Calculated properties

Task: estimate the ωB97M-V result for the gas-phase reaction HfCpEt3 → HfCpHEt2 + C2H4.
Answer: absolute value of the TS imaginary frequency 210 cm⁻¹, breaking C-H bond length in the transition state 1.902 angstrom, breaking Hf-C bond length in the transition state 2.543 angstrom and forming Hf-H bond length in the transition state 1.885 angstrom

Q: What does LAK + Landauer transport give for the C54 TiSi2(001) / 6.8 H atoms per nm² / C54 TiSi2(001) junction (listed from the bottom up, close-packed rows parallel, with a the shortest axis and c the longest) (remark: the same calculation in r2SCAN missed its lab check on sharp joins of pure metals; an idealized interface)?
A: The AR is 1.17 fΩ m², the 1 − T̄ (T̄ = mean electron transmission probability) is 38.6 % and the area-normalized Landauer conductance is 0.3302 ×10¹⁵ S/m².

Q: What does harmonic transition-state theory on rev-vdW-DF2 give for cyclo[CCCH2CH2CHCHCH2CH2]_ads → cyclo[CCCH2CH2CHCHCH2CH]_ads + H_ads at the ruthenium (0001) surface (remark: this method missed its lab check on barriers)?
A: The log₁₀ of the forward rate constant kf (s⁻¹) at 200 °C is 11.2, the log₁₀ of the forward rate constant kf (s⁻¹) at 300 °C is 11.5, the log₁₀ of the forward rate constant kf (s⁻¹) at 400 °C is 11.8 and the log10 of the reverse rate coefficient in s⁻¹ per surface site at 300 °C, for unit coverages of the reacting species is 7.5.

Q: What does ωB97M-V//r2SCAN+rVV10 give for the reaction O-H* + Ru(tmm)(CO)3 → O-Ru(CO)3(tmm·H)* (Ru(tmm)(CO)3 = tricarbonyl(trimethylenemethane)ruthenium) at a full inhibitor layer of bis(dimethylamino)dimethylsilane (bound by SiMe2(NMe2)2 + H* → SiC4H12N* + C2H7N; 2.3 per nm²), less one molecule per cell, on hydroxylated monoclinic ZrO2(-111) with 4.5 bridging OH nm⁻² (supercell area of 1.33 nm²) (remark: not checked against measurements)?
A: The ETS − E(separated reactants) is 0.55 eV, the ETS − EIS, with the adsorbed state as initial state (IS) is 1.63 eV, the shift of the transition-state energy by the inhibitor, inhibited less uninhibited surface, each at its best site is 0.11 eV and the adsorbed-product state energy with respect to the isolated reactants is -0.25 eV.

Task: estimate the PBE0-D3(BJ)//ωB97X-D3(BJ) result for the reaction GeH2FCl(g) → GeH2Cl(g) + F(g) (remark: not checked against measurements).
Answer: dissociation energy at 0 K 5.21 eV

Task: estimate the rev-vdW-DF2 result for Mo(NH3)Cl5* → MoCl5* + NH3* on the Mo/N-terminated β-Mo2N(001) surface (remark: this method puts whole depositions too far uphill; the program warned about an electronic state).
Answer: surface reaction energy ΔE, each adsorbate in its own cell -2.00 eV

Task: estimate the r2SCAN+rVV10 result for the reaction Ge-O + H2O → Ge-OH + H-O of one molecule with one Ge-O bond in amorphous phase of GeO2 (scission of a representative 1.75 Å bond, with 4 O around the attacked germanium and 2 Ge subtending 122° at the leaving oxygen) (remark: a learned potential made the glass; the attacked bond doesn't fully break).
Answer: zero-point energy correction to the transition-state energy relative to the free gas and the empty glass 0.00 eV and ZPE correction to the reaction energy (from the gas-phase molecule and pristine glass) 0.11 eV

Task: estimate the r²SCAN result for TaLiO3 (R3c, No. 161) (structure type LiNbO3, tensile axis ∥ [10-10], other σij = 0).
Answer: strain energy at 10% tensile strain 53.5 meV/atom

Task: estimate the ωB97M(2)//PBE0-D3(BJ) result for the gas-phase reaction AsH2(OEt) → AsH3 + MeCHO (remark: not checked against measurements).
Answer: HTS − H_reactants at 298 K, single step 289.3 kJ/mol

Q: What does GGA-PBEsol give for F atom adsorption on the (110) surface of Mo (Im-3m, No. 229) (stepped (5 4 -1) surface without reconstruction, 11.5 Å terraces, step edges parallel to [1-11], one F for every 8.1 Å of step, at the terrace center and 1-fold coordinated by terrace Mo) (remark: not checked against measurements; on a coarse k-mesh; may be a saddle)?
A: The E − E(most stable mid-terrace site) is 0.26 eV.

Q: What does r²SCAN give for Rh on Al's site in α-Al2O3 (R-3c) (net spin 2 μB at charge -2 and 1 μB at charge -3) (remark: one charge is never the lowest (negative U); from an extrapolated curve; such values missed their lab check)?
A: The structural relaxation energy of the q = -3 state from the atomic positions of the q = -2 state is 2.18 eV.

Task: estimate the DD-PBE0 result for F on O's site in amorphous In-Zn oxide (In:Zn = 1:2) (at an O site originally bonded to Zn at 1.93 Å, Zn at 2.07 Å, Zn at 2.07 Å, Zn at 2.15 Å, Zn at 2.16 Å) (remark: a learned potential made the glass; not checked against measurements; one site in one model).
Answer: energy of reaction of ½F2 with the oxygen vacancy of charge 0 to give a filled site of charge +1 (Fermi level at the bottom of the conduction band, negative if energetically favourable) -4.11 eV and energy of reaction of ½F2 with the oxygen vacancy of charge +2 to give a filled site of charge +1 (Fermi level at the bottom of the conduction band, negative if energetically favourable) -3.27 eV